Calculations on AlB2-type scandium diboride(10-11) surface (8.5 Å thin film) with vdW-DF3-opt2 yield a density of states within about 0.2 eV of the Fermi level of 0.326 states/eV per atom.
Calculations on FeCoHfSi2 (I-4m2, #119) with HSE06 yield a density of states within about 0.2 eV of the Fermi level of 0.298 states/eV per atom.
Calculations on IrRhNi2(100) surface (I-4m2, #119) (5.4 Å thin film) with HISS+SOC yield a density of states within about 0.2 eV of the Fermi level of 0.556 states/eV per atom.
With PBEsol, we obtain for Cr2Rh2C(10-11) surface (R-3m, #166) (4.7 Å thin film) a density of states within about 0.2 eV of the Fermi level of 0.959 states/eV per atom, a spin polarisation near the Fermi level of 19.43 % and a largest spin moment on one atom of 0.984 μB.
Calculations on TiPd4(001) surface (I4/m, #87) (7.7 Å thin film) with LDA yield a density of states within about 0.2 eV of the Fermi level of 0.769 states/eV per atom.
With HISS, we obtain for Ba4Sr2Ca3(010) surface (C2/m, #12) (7.0 Å thin film) a density of states within about 0.2 eV of the Fermi level of 1.412 states/eV per atom.
Calculations on a (100)-oriented slab of Cu8Al (slab thickness ca. 8 Å, Miller indices {110} referred to the underlying cubic lattice) with HSEsol (remark: doubtful) yield a density of states within about 0.2 eV of the Fermi level of 0.229 states/eV per atom.
With PBEsol, we obtain for CrB2 (R-3m) a density of states within about 0.2 eV of the Fermi level of 0.405 states/eV per atom.